First-principles data

scandium tantalate (P2/m), isolated sheet, 2-layer stack by r2SCAN+D3(BJ) -> cleavage energy 0.34 J/m²
W₃TaSi₈ (C2/m), (001) surface plane, d_slab = 11.9 Å by DFT (r2SCAN) -> density of states within about 0.2 eV of the Fermi level 0.376 states/eV per atom
Ni₁₀TiTa (C2/m) by hybrid DFT (HSE06) -> density of states within about 0.4 eV of the Fermi level 0.513 states/eV per atom, highest zone-centre vibration of the computed cell 275.7 cm⁻¹, energy of mixing from TaNi5 and TiNi5 in the Cmmm structure -1.082 meV/atom
Pd₄MgBa₂Sb₃ (P4̄m2), neutral antimony on the palladium site (site 1 of 3), 40-atom supercell, referenced to the pure elements by DFT (r2SCAN) -> formation energy 1.57 eV
Al₂Nb₄CN (P3̄m1), bismuth substituting for niobium (next to 3 C), 1/16 substitution by DFT (r2SCAN) -> substitution energy 5.73 eV
U₂SbN₂ (P3̄m1), (112̄0) surface plane, d_slab = 7.6 Å by hybrid DFT (HSE06) -> net magnetic moment 0.61 μB per atom
Sc3Pt2Sn3 (P-62m), (10-10) surface, 6.4 Å film by DFT (PBEsol) -> work function 3.94 eV
zirconium triiodide (P3̄1m), neutral zirconium vacancy defect, simulation box of 24 atoms by DFT (LDA) -> theoretical widest gap near the Fermi level 0.811 eV, theoretical gap between filled and empty levels 0.811 eV
PdCo₆ (P3̄m1) by EAM (force field) -> shear modulus (Hill average) 58.44 GPa, Young's modulus (Hill average) 158.4 GPa, elastic constant C11 257.3 GPa, elastic constant C12 158.8 GPa, elastic constant C13 125.0 GPa, elastic constant C33 310.3 GPa
NiCo₂Rb₂S₄ (Fmmm), (110) surface plane, d_slab = 4.9 Å by r2SCAN+rVV10 -> largest spin moment on one atom 1.867 μB
Fe3SnGe, (10-11) film, about 8 Å thick (on the ordered crystal's own axes), with Co for the outermost Fe by BLYP -> net magnetic moment 1.08 μB per atom
ilmenite nickel titanate (R3̄), bismuth substituting for titanium, 1/8 substitution by DFT (PBEsol) (remark: not the ground state) -> net spin moment of the cell 15.02 μB, largest spin moment on one atom 1.495 μB
AuNb₂Ta₃ (P4/mmm) by PET-OMAD-S (machine-learned potential) -> volume 17.5 Å³ per atom
W₈V (I4/mmm), (100) surface plane, d_slab = 4.7 Å by hybrid DFT (HSE06) -> theoretical band gap 0.00 eV
Sr₂P (Fd3̄m), (110) surface plane, d_slab = 11.0 Å by DFT (PBEsol) -> surface energy 0.67 J/m²
Zr₂BiLiO₆ (R3) by DFT (PBEsol) -> formation energy -2.66 eV per atom
GaNiFeMn (F4̄3m), (110) surface plane, d_slab = 8.0 Å by PET-OMat-S (machine-learned potential) -> surface energy 1.79 J/m²
IrSbS (Pca2₁), (010) surface plane, d_slab = 18.1 Å by SCAN+rVV10 (remark: doubtful: it includes the strain energy of another functional's geometry) -> surface energy 1.89 J/m²
TiHf₂O₆ (P4₂/mnm), (001) surface plane, d_slab = 9.4 Å by r2SCAN+D3(BJ) -> electron affinity 2.13 eV
Y4C5 (Pbam), La substituting for Y (5-fold site), 1 in 16 by HISS (remark: doubtful: the cell isn't fully relaxed) -> density of states within about 0.4 eV of the Fermi level 0.236 states/eV per atom
LaCa₂Se₃ (P3̄m1), bromine substituting for selenium (next to 3 Ca and 3 La), 1/12 substitution by DFT (r2SCAN) -> density of states within about 0.4 eV of the Fermi level 0.307 states/eV per atom
SnSi₅ (P3m1), neutral silicon on the tin site (site 2 of 2), Sn-rich limit, 36-atom supercell by PET-MAD-S 1.6 (machine-learned potential) -> formation energy -0.79 eV
ZrCs₂Cl₄Br₂ (C2/m), neutral cesium vacancy defect, simulation box of 36 atoms by TASK -> net spin moment of the cell 1 μB, largest spin moment on one atom 0.081 μB
BaHOI (Pnma), Cs substituting for Ba, 6.25% Cs by r2SCAN+D3(BJ)-ATM+SOC -> theoretical widest gap near the Fermi level 4.500 eV, theoretical gap between filled and empty levels 0.000 eV
rhombohedral sodium azide, (112̄0) surface plane, d_slab = 10.9 Å by DFT (r2SCAN) -> ionization potential 5.52 eV
Sc2Rh6B (Fm-3m) by AM05 -> density of states within about 0.4 eV of the Fermi level 0.742 states/eV per atom
ReMoS₃Te (Pm) by rVV10 -> volume 20.4 Å³ per atom
Ba3Ti2InO9 (P-3m1), neutral Ba interstitial, 30-atom cell by DFT (r2SCAN) -> net spin moment of the cell 0.000 μB, largest spin moment on one atom 0.000 μB
Ba2Pd5B4 (C2/m), Al substituting for B (9-fold site), 1 in 12 by hybrid DFT (HSE06) (remark: doubtful: it includes the strain energy of another functional's geometry) -> substitution energy 0.77 eV
Sn₃AuPt₄La₂ (P4̄m2) by hybrid DFT (HSE06) -> density of states within about 0.4 eV of the Fermi level 0.498 states/eV per atom
RbBa2TaO5 (Immm), (010) surface, 12.9 Å film by hybrid DFT (HSE06) -> theoretical band gap 2.93 eV
diplatinum silicide (P31m), chromium substituting for silicon (9-fold site), 1/9 substitution by hybrid DFT (HSE06) -> density of states within about 0.4 eV of the Fermi level 0.209 states/eV per atom, spin polarisation near the Fermi level 9.87 %, net spin moment of the cell 3.202 μB, largest spin moment on one atom 3.116 μB